Computed values

Pb₂OF₂ (100) surface (P4₂/nmc), 8.2 Å slab / DFT (LDA) (remark: doubtful: it includes the strain energy of another functional's geometry) / surface energy: 0.43 J/m2
AgAuCl₄ (silver tetrachloroaurate), neutral vacancy on the chlorine sublattice (1-fold site) in a sheet, supercell of 36 atoms / DFT-HSE06 / calculated largest energy gap near the Fermi level: 1.858 eV / calculated occupied-unoccupied gap: 1.858 eV / total spin moment per cell: 1 Bohr magnetons / largest local magnetic moment (spin contribution): 0.397 Bohr magnetons
LaAgSb₂ (100) surface (P4/nmm), 8.8 Å slab / DFT-r2SCAN (remark: doubtful) / DOS within ~0.2 eV of EF: 0.179 states/eV per atom
AlPSiS (P3m1), sheet, 3 layers / rVV10 (remark: doubtful) / ionization potential: 6.24 eV
ordered Mg₀.₅Zn₀.₅Te (010) surface (Pna2₁), 4.4 Å slab / DFT-HSE06 / surface energy: 0.24 J/m2
TaMn₅Al₄ (101) surface (P4/mmm), 11.7 Å slab / DFT-r2SCAN / work function: 4.06 eV
Sc₂N (112̄0) surface (P6₃mc), 8.0 Å slab / r2SCAN+D3(BJ) (remark: doubtful: the cells may differ in a second way, such as a distortion that only some of them made, so their differences needn't come from the stated change) / surface energy: 1.99 J/m2
ordered Ga₀.₂Al₀.₈N (Immm) / DFT-PBEsol / electron effective mass m*: 0.52 m_e
RuCo₂Ni₂Al₅ (Cm) / DFT-r2SCAN / DOS within ~0.2 eV of EF: 0.238 states/eV per atom / spin polarization near EF: 22.13 % / largest local magnetic moment (spin contribution): 1.161 Bohr magnetons
La4Pd2Sn5 (C2/m) / DFT-r2SCAN / mean atomic volume: 27.5 A^3/atom
TiNb2Mo5 (I4/mmm), Cr substituting for Mo (next to 2 Mo, 4 Nb and 2 Ti), 20% Cr / DFT-r2SCAN / DOS within ~0.4 eV of EF: 0.888 states/eV per atom
BaV₃O₈ (P2₁/m) / HSE12 (remark: doubtful) / calculated largest energy gap near the Fermi level: 3.755 eV
GaAlAs2 (P-3m1) / r2SCAN+rVV10+SOC / calculated bandgap: 0.00 eV
In₂AlP₃ (110) surface (Cmc2₁), 11.9 Å slab / HSE12s / CBM depth below vacuum: 3.55 eV
Ni2Cu7 (P-31m), (10-10) surface, 7.5 Å film / DFT-PBEsol / surface energy: 2.24 J/m2
Hf3Zr2S8Te2 (Cm), sheet, 2 layers / rVV10 / cleaving energy: 0.35 J/m2